Relaxed structures from a DFT study of Sc on Al's site next to a vacancy of N in AlN (P63mc)

They can include metastable forms, forms that only their symmetry keeps from distorting, and reference structures, such as a clean host or a free molecule. Many lattices were held, and may come from another functional. Learned potentials proposed many of the starting structures, and made any amorphous part.

A supercell with the defect (79 Al, 79 N and 1 Sc atoms, charge +2, net moment 1 μB), relaxed in HSE06:
159
Lattice="-12.4285 0 0 6.2142 -5.3817 9.9579 -1.5536 13.4542 0" pbc="T T T"
Al -12.429 1.798 0.002
Al -9.333 1.81 0.003
Al -3.095 1.81 0.005
Al -10.879 4.49 0.019
Al -7.767 4.487 0.003
Al -4.657 4.488 0.006
Al -1.553 4.494 0.021
Al -12.432 7.178 0.014
Al -9.327 7.154 0
Al -3.107 7.175 0.009
N -10.876 -0.895 1.902
N -7.799 -0.871 1.87
N -4.629 -0.871 1.87
N -1.553 -0.896 1.902
N -9.325 1.801 1.9
N -6.214 1.796 1.895
N -3.103 1.802 1.904
N -0.001 1.796 1.903
N -10.88 4.484 1.911
N -7.768 4.482 1.9
N -4.657 4.481 1.904
N -1.552 4.489 1.913
N -9.326 7.158 1.893
N -6.21 7.157 1.889
N -3.106 7.174 1.908
N -0.001 7.176 1.911
N -10.886 9.871 1.888
N -4.649 9.87 1.887
N -1.554 9.866 1.899
Al -7.768 11.688 1.877
N -7.768 9.852 1.953
Al -10.878 0.902 2.484
Al -7.771 0.922 2.47
Al -4.658 0.922 2.471
Al -1.551 0.9 2.486
Al -9.324 3.597 2.49
Al -6.213 3.597 2.487
Al -3.102 3.597 2.497
Al -0.004 3.588 2.501
Al -10.884 6.272 2.502
Al -7.767 6.273 2.486
Al -4.652 6.271 2.497
Al -1.553 6.28 2.505
Al -9.37 8.936 2.463
Al -6.165 8.935 2.461
Al -3.097 8.964 2.49
Al -0.01 8.966 2.492
Al -10.885 11.656 2.468
Al -4.65 11.655 2.468
Al -1.554 11.657 2.478
N -9.412 8.92 4.348
N -6.124 8.92 4.347
N -9.303 -1.801 4.379
N -3.126 -1.803 4.379
N 0 -1.8 4.382
N -7.768 0.927 4.374
N -4.661 0.927 4.376
N -1.558 0.891 4.391
N 1.558 0.895 4.389
N -9.324 3.601 4.389
N -6.214 3.594 4.388
N -3.099 3.598 4.4
N -0.007 3.583 4.405
N -7.768 6.283 4.386
N -4.647 6.267 4.401
N -1.552 6.278 4.409
N 1.538 6.268 4.404
N -3.091 8.963 4.396
N -0.016 8.965 4.396
Sc -7.768 9.964 4.846
Al -1.531 -0.895 4.977
Al 1.53 -0.893 4.977
Al -4.482 -0.757 5.049
Al -9.344 1.83 4.978
Al -6.216 1.821 4.987
Al -3.083 1.826 4.981
Al -0.001 1.792 4.981
Al -7.768 4.491 4.978
Al -4.658 4.482 4.983
Al -1.549 4.492 4.999
Al 1.545 4.48 4.984
Al -9.335 7.149 4.978
Al -6.201 7.15 4.978
Al -3.1 7.169 4.995
Al -0.007 7.171 4.996
Al -4.627 9.845 4.985
Al 1.519 9.847 4.986
Al -1.554 9.863 4.982
Al -7.949 -0.754 5.051
N -6.214 -3.565 6.907
N -3.109 -3.584 6.875
N 0 -3.58 6.879
N 3.109 -3.584 6.876
N -7.764 -0.89 6.879
N -4.665 -0.891 6.878
N -1.559 -0.9 6.871
N 1.56 -0.9 6.869
N -6.216 1.795 6.877
N -3.111 1.79 6.878
N 0.001 1.787 6.88
N 3.112 1.791 6.872
N -7.768 4.487 6.876
N -4.662 4.48 6.884
N -1.553 4.49 6.92
N 1.555 4.479 6.885
N -9.319 7.181 6.875
N -6.217 7.181 6.874
N -3.1 7.173 6.917
N -0.007 7.173 6.918
Al -6.215 -1.784 7.504
Al -3.094 -1.802 7.486
Al 0.001 -1.789 7.47
Al 3.095 -1.802 7.487
Al -7.766 0.924 7.494
Al -4.667 0.922 7.491
Al -1.553 0.895 7.468
Al 1.558 0.896 7.468
Al -6.22 3.594 7.47
Al -3.115 3.584 7.47
Al 0.009 3.578 7.468
Al 3.112 3.589 7.469
Al -7.768 6.28 7.466
Al -4.673 6.275 7.458
Al -1.553 6.277 7.505
Al 1.567 6.273 7.458
Al -6.212 8.969 7.474
Al -3.105 8.983 7.462
Al -0.001 8.983 7.463
Al 3.105 8.969 7.475
N -4.66 -4.481 9.372
N -1.559 -4.457 9.359
N 1.56 -4.457 9.36
N 4.659 -4.482 9.373
N -6.216 -1.782 9.38
N -3.114 -1.783 9.371
N 0.002 -1.783 9.366
N 3.114 -1.785 9.372
N -4.669 0.895 9.373
N -1.555 0.895 9.364
N 1.563 0.892 9.364
N 4.662 0.899 9.377
N -6.219 3.583 9.367
N -3.118 3.575 9.377
N 0.011 3.574 9.376
N 3.112 3.582 9.366
N -7.768 6.277 9.367
N -4.682 6.275 9.357
N 1.574 6.274 9.357
N -1.554 6.277 9.521
Al -1.553 4.406 9.928
Al -4.677 4.482 9.948
Al 1.57 4.48 9.946
Al -3.182 7.221 9.899
Al 0.075 7.221 9.899
Al 0 -3.571 9.951
Al 0.009 1.77 9.951
Al 4.66 4.482 9.956
Al -6.229 7.179 9.956
Al 3.121 7.178 9.956
